First-principles data

Compound  Symmetry  Theory  Volume [Å³ per atom]
Ca2Au3Ag  Fmmm  PBEsol  22.0